{"formula": "FeCo2PdN", "sg": "P4/mmm", "xc": "rVV10", "magnetic moment per atom [μB per atom]": 1.23}
{"formula": "AlGaAs2O8", "sg": "I-4m2", "xc": "r²SCAN", "remark": "doubtful: the cell and its end members may not have kept one structure", "energy of mixing ΔE_mix (reference states: GaAsO4 and AlAsO4, both in space group I41/amd) [meV per atom]": 2.363}
{"formula": "HfPt2Zn", "sg": "P4/mmm", "xc": "r2SCAN+SOC", "density of electronic states g(E) within roughly 0.2 eV on either side of the Fermi level [states/eV per atom]": 0.501}
{"formula": "TaNbCN", "sg": "Imm2", "xc": "PBEsol", "Poisson's ratio from the Hill-averaged bulk and shear moduli": 0.229, "aggregate compressional wave velocity VP [km s⁻¹]": 7.295, "speed of sound (shear waves, polycrystal) [km s⁻¹]": 4.326, "θD from the mean sound velocity [K]": 642.8}
{"formula": "Ti2FeIr2PdAl2", "sg": "P-4m2", "xc": "PBEsol", "mean atomic volume [Å³ per atom]": 13.7}
{"formula": "zinc-blende ZnSe", "sg": "F-43m", "case": "+2% biaxial strain in the (110) plane, other dimensions held", "xc": "HSE06", "computed smallest direct gap [eV]": 2.181, "lab value": "unstrained ZnSe (F-43m): band gap 2.58 eV (298 K, direct)"}
{"formula": "NaLi2V3O6", "sg": "Cm", "xc": "PBEsol", "E_f [eV per atom]": -2.35}
{"formula": "Mo2Ru3Ni", "sg": "P-6m2", "case": "+6.75% shear strain between [11-20] and [1-100]", "xc": "SevenNet-l3i5 (machine-learned potential)", "lowest zone-centre optic mode frequency (negative when imaginary) [1/cm]": 29.49}
{"formula": "C40 TaSi2", "sg": "P6422", "xc": "PBEsol", "density of electronic states g(E) within roughly 0.2 eV on either side of the Fermi level [states/eV per atom]": 0.364}
{"formula": "W2Nb2Si7Ge", "sg": "I4mm", "xc": "MS-PBEl", "mean atomic volume [Å³ per atom]": 14.2}
{"formula": "GaBNAs", "sg": "P-6m2", "xc": "LDA", "remark": "doubtful: the gap is so narrow that the bands may be crossed or inverted", "computed E_gap [eV]": 0.10}
{"formula": "CaPt6B2", "sg": "P6/mmm", "xc": "r²SCAN", "phonon-limited in-plane resistivity ρab at 300 K [uOhm cm]": 8.470, "phonon-induced electrical resistivity in the c direction at 300 K [uOhm cm]": 6.872, "dimensionless electron–phonon coupling λel-ph": 0.202, "electronic mean free path at T = 300 K [nm]": 19.20}